Computed values

| Crystal | System | Method | Remark | Result |
|---|---|---|---|---|
| reaction [Pt(C2HO4)(H2O)3]⁺ ⇌ [Pt(C2O4)(H2O)2] + H2O + H⁺ in aqueous solution | ligand, in any protonation state: oxalate | r2SCAN-D4/SMD//B3LYP-D4 with 12 explicit outer waters | the same calculation in ωB97M-V/SMD missed its lab check; the method's mean absolute error on like measurements is 2.6 log units | −log₁₀ K_a (T = 25 °C) -5.2 |
| reaction [Fe(C3H3O4)(H2O)5]⁺ ⇌ [Fe(C3H2O4)(H2O)4] + H2O + H⁺ in aqueous solution | ligand, in any protonation state: malonate | ωB97M-V/C-PCM//B3LYP-D4 with no outer waters and a literature proton hydration energy | the same calculation in ωB97M-V/SMD missed its lab check | −log₁₀ K_a (T = 25 °C) 1.9 |
| aqueous equilibrium [Sr(C2H6O7P2)(H2O)5] + 2 H2O ⇌ [Sr(C2H5O7P2)(H2O)7]⁻ + H⁺ | ligand, in any protonation state: 1-hydroxyethane-1,1-diphosphonate | PBE0-D3(BJ)/SMD//B3LYP-D4 with no outer waters and a literature proton hydration energy | the same calculation in ωB97M-V/SMD missed its lab check; the method's mean absolute error on like measurements is 4.1 log units | −log₁₀ K_a (T = 25 °C) 11.4 |
| aqueous-phase dissociation according to [LaCl2(H2O)7]⁺ ⇄ H⁺ + [LaCl2(OH)(H2O)4] + 2 H2O | - | ωB97M-V/C-PCM//B3LYP-D4 with no outer waters and a literature proton hydration energy | the same calculation in ωB97M-V/SMD missed its lab check | −log₁₀ K_a (T = 25 °C) 10.9 |
| aqueous-phase dissociation according to [Bi(C2H6O7P2)(H2O)6]⁺ ⇄ H⁺ + [Bi(C2H5O7P2)(H2O)4] + 2 H2O | ligand, in any protonation state: 1-hydroxyethane-1,1-diphosphonate | LC-ωPBE-D3(BJ)/SMD//B3LYP-D4 with no outer waters and a literature proton hydration energy | the same calculation in ωB97M-V/SMD missed its lab check; the method's mean absolute error on like measurements is 4.1 log units | −log₁₀ K_a (T = 25 °C) -0.2 |
| the aqueous equilibrium [Sr(SO4)(H2O)7] ⇌ [Sr(SO4)(OH)(H2O)5]⁻ + H2O + H⁺ | ligand, in any protonation state: sulfate | LC-ωPBE-D3(BJ)/SMD//B3LYP-D4 with no outer waters and a literature proton hydration energy | the same calculation in ωB97M-V/SMD missed its lab check; the method's mean absolute error on like measurements is 4.1 log units | −log₁₀ K_a (T = 25 °C) 19.2 |
| the aqueous equilibrium [Fe(H3SiO4)(H2O)5]⁺ ⇌ [Fe(H3SiO4)(OH)(H2O)4] + H⁺ | ligand, in any protonation state: silicate | PBE0-D3(BJ)/SMD//B3LYP-D4 with 12 explicit outer waters | the same calculation in ωB97M-V/SMD missed its lab check; the method's mean absolute error on like measurements is 2.2 log units | −log₁₀ K_a (T = 25 °C) 7.2 |
| ionization equilibrium Zr(HPO4)(H2PO4)(OH)(H2O)5 ⇄ H⁺ + Zr(HPO4)2(OH)(H2O)2⁻ + 3 H2O in aqueous medium | ligand, in any protonation state: phosphate | PBE0-D3(BJ)/SMD//B3LYP-D4 with 12 explicit outer waters | the same calculation in ωB97M-V/SMD missed its lab check; the method's mean absolute error on like measurements is 2.2 log units | −log₁₀ K_a (T = 25 °C) -0.2 |
| ionization equilibrium [Ba(C6H4O2)(H2O)6] + H2O ⇌ H⁺ + [Ba(C6H4O2)(OH)(H2O)6]⁻ in water | ligand, in any protonation state: catecholate | LC-ωPBE-D3(BJ)/SMD//B3LYP-D4 with no outer waters and a literature proton hydration energy | the same calculation in ωB97M-V/SMD missed its lab check; the method's mean absolute error on like measurements is 4.1 log units | −log₁₀ K_a (T = 25 °C) 19.4 |
| solution-phase equilibrium [Fe(C2H4NO2)(H2O)4]⁺ ⇄ [Fe(C2H4NO2)(OH)(H2O)3] + H⁺ (solvent: water) | ligand, in any protonation state: glycinate | ωB97M-V/C-PCM//B3LYP-D4 with no outer waters and a literature proton hydration energy | the same calculation in ωB97M-V/SMD missed its lab check | −log₁₀ K_a (T = 25 °C) 9.0 |
| the aqueous equilibrium [Zr(C2H3O2)(OH)(H2O)5]²⁺ + H2O ⇌ [Zr(C2H3O2)(OH)2(H2O)5]⁺ + H⁺ | ligand, in any protonation state: acetate | r2SCAN-D4/SMD//B3LYP-D4 with no outer waters and a literature proton hydration energy | the same calculation in ωB97M-V/SMD missed its lab check; the method's mean absolute error on like measurements is 4.0 log units | −log₁₀ K_a (T = 25 °C) 2.6 |
| the aqueous equilibrium [Sr(C4H4O6)(H2O)6] ⇌ [Sr(C4H4O6)(OH)(H2O)5]⁻ + H⁺ | ligand, in any protonation state: L-tartrate | PBE0-D3(BJ)/SMD//B3LYP-D4 with 12 explicit outer waters | the same calculation in ωB97M-V/SMD missed its lab check; the method's mean absolute error on like measurements is 2.2 log units | −log₁₀ K_a (T = 25 °C) 11.7 |
| [Au(C2H3N3)(H2O)3]3+ = [Au(C2H3N3)(OH)(H2O)2]2+ + H+ (aqueous) | ligand, in any protonation state: 1,2,4-triazole | PBE0-D3(BJ)/SMD//B3LYP-D4 with no outer waters and a literature proton hydration energy | the same calculation in ωB97M-V/SMD missed its lab check; the method's mean absolute error on like measurements is 4.1 log units | −log₁₀ K_a (T = 25 °C) -15.4 |
| protolytic equilibrium [Ge(C2O4)2(H2O)2] ⇌ [Ge(C2O4)2(OH)(H2O)]⁻ + H⁺ in aqueous medium | ligand, in any protonation state: oxalate | PBE0-D3(BJ)/SMD//B3LYP-D4 with no outer waters and a literature proton hydration energy | the same calculation in ωB97M-V/SMD missed its lab check; the method's mean absolute error on like measurements is 4.1 log units | −log₁₀ K_a (T = 25 °C) -7.7 |
| the aqueous equilibrium [Zn(C10H12N2O8)]²⁻ + H2O ⇌ [Zn(C10H12N2O8)(OH)]³⁻ + H⁺ | ligand, in any protonation state: ethylenediaminetetraacetate | PBE0-D3(BJ)/SMD//B3LYP-D4 with 12 explicit outer waters | the same calculation in ωB97M-V/SMD missed its lab check; the method's mean absolute error on like measurements is 2.2 log units | −log₁₀ K_a (T = 25 °C) 12.6 |
| the aqueous equilibrium [Al(C10H13N2O8)(H2O)] ⇌ [Al(C10H12N2O8)]⁻ + H2O + H⁺ | ligand, in any protonation state: ethylenediaminetetraacetate | ωB97M-V/SMD//B3LYP-D4 with 12 explicit outer waters | this method missed its lab check; the method's mean absolute error on like measurements is 1.6 log units | −log₁₀ K_a (T = 25 °C) 1.2; standard Gibbs energy of reaction (Δ_rG°) at 25 °C 6.7 kJ/mol |
| the aqueous equilibrium [MoO2(C2H3O2)(C2H4O2)(OH)(H2O)] ⇌ [MoO3(C2H3O2)(C2H4O2)]⁻ + H2O + H⁺ | ligand, in any protonation state: acetate | ωB97M-V/C-PCM//B3LYP-D4 with no outer waters and a literature proton hydration energy | the same calculation in ωB97M-V/SMD missed its lab check | −log₁₀ K_a (T = 25 °C) -2.9 |
| solution-phase equilibrium [Pb(C3H3O4)(H2O)3]⁺ ⇄ [Pb(C3H2O4)(H2O)3] + H⁺ (solvent: water) | ligand, in any protonation state: malonate | ωB97M-V/SMD//B3LYP-D4 with no outer waters and a literature proton hydration energy | this method missed its lab check; the method's mean absolute error on like measurements is 4.1 log units | −log₁₀ K_a (T = 25 °C) 3.0; standard Gibbs energy of reaction (Δ_rG°) at 25 °C 16.8 kJ/mol |
| reaction [Zr(C6H6O7)(H2O)5]²⁺ ⇌ [Zr(C6H5O7)(H2O)5]⁺ + H⁺ in aqueous solution | ligand, in any protonation state: citrate | PBE0-D3(BJ)/SMD//B3LYP-D4 with 12 explicit outer waters | the same calculation in ωB97M-V/SMD missed its lab check; the method's mean absolute error on like measurements is 2.2 log units | −log₁₀ K_a (T = 25 °C) -1.4 |
| solution-phase equilibrium [Mg(C6H5O2)(H2O)4]⁺ ⇄ [Mg(C6H4O2)(H2O)4] + H⁺ (solvent: water) | ligand, in any protonation state: catecholate | LC-ωPBE-D3(BJ)/SMD//B3LYP-D4 with no outer waters and a literature proton hydration energy | the same calculation in ωB97M-V/SMD missed its lab check; the method's mean absolute error on like measurements is 4.1 log units | −log₁₀ K_a (T = 25 °C) 10.9 |
| the aqueous equilibrium [As(C2O4)(OH)4]⁻ ⇌ [AsO2(C2O4)(OH)]²⁻ + H2O + H⁺ | ligand, in any protonation state: oxalate | DLPNO-CCSD(T)/CBS//B3LYP-D4 plus ωB97M-V/SMD solvation with no outer waters and a literature proton hydration energy | the same calculation in ωB97M-V/SMD missed its lab check; the method's mean absolute error on like measurements is 4.4 log units | −log₁₀ K_a (T = 25 °C) 6.5 |
| H⁺ release from [Sn(NH2OH)(H2O)4]²⁺ yielding [Sn(NH2OH)(OH)(H2O)2]⁺ + H2O in water | ligand, in any protonation state: hydroxylamine | ωB97M-V/C-PCM//B3LYP-D4 with no outer waters and a literature proton hydration energy | the same calculation in ωB97M-V/SMD missed its lab check | −log₁₀ K_a (T = 25 °C) -4.5 |
| protolytic equilibrium [Ru(SO4)(H2O)5] ⇌ [Ru(SO4)(OH)(H2O)4]⁻ + H⁺ in aqueous medium | ligand, in any protonation state: sulfate | DLPNO-CCSD(T)/CBS//B3LYP-D4 plus ωB97M-V/SMD solvation with no outer waters and a literature proton hydration energy | the same calculation in ωB97M-V/SMD missed its lab check; the method's mean absolute error on like measurements is 4.4 log units; a structure keeps a stray imaginary mode | −log₁₀ K_a (T = 25 °C) 13.3 |
| the aqueous equilibrium [Bi(C6H5O2)(H2O)6]²⁺ ⇌ [Bi(C6H4O2)(H2O)3]⁺ + 3 H2O + H⁺ | ligand, in any protonation state: catecholate | LC-ωPBE-D3(BJ)/SMD//B3LYP-D4 with no outer waters and a literature proton hydration energy | the same calculation in ωB97M-V/SMD missed its lab check; the method's mean absolute error on like measurements is 4.1 log units | −log₁₀ K_a (T = 25 °C) -8.0 |